DFT results

| Compound | Space group | System | Functional | Result | measured |
|---|---|---|---|---|---|
| tetragonal Cu3Te2 | #99 | - | r2SCAN | total magnetic moment per atom 0.00 Bohr magnetons per atom | - |
| orthorhombic Li13Cu4Cl9 | #65 | wavelength: 729, thickness: 10 | r2SCAN, from the optical spectrum | free-carrier plasma frequency ωp 2.85 eV | - |
| cubic Ti2TcPt | #225 | - | isotropic Eliashberg theory in PBEsol | isotropic Migdal–Eliashberg critical temperature 1.7 K | - |
| orthorhombic Hg4ZrCl5 | #65 | - | r2SCAN+rVV10 | E_f -1.16 eV/atom | - |
| orthorhombic Ba2ZnSe3 | #62 | - | r2SCAN+rVV10 | density 5.42 g cm⁻³; energy above the convex hull of competing phases -17 meV atom⁻¹; cohesive energy (E_coh) 4.26 eV/atom | - |
| tetragonal Li2Be4Al2B3 | #139 | - | PBEsol | total magnetic moment per atom 0.00 Bohr magnetons per atom | - |
| tetragonal LiMnAs | #129 | - | r2SCAN | density 4.17 g cm⁻³; cohesive energy (E_coh) 3.27 eV/atom | density 4.02 g/cm³ (LiMnP type, measured density) |
| rhombohedral Nb3SnBP | #160 | - | r2SCAN | total magnetic moment per atom 0.00 Bohr magnetons per atom | - |